Calculated properties

At the r2SCAN level, TaAlSi (#153) shows a cell volume per atom of 15.4 Å³/atom.
According to PET-OMAD-S+D3(BJ) (machine-learned potential), In₅GaSe₃S₃ (#156) (+2.25% (0001) biaxial strain) has a cell volume per atom of 25.9 Å³/atom.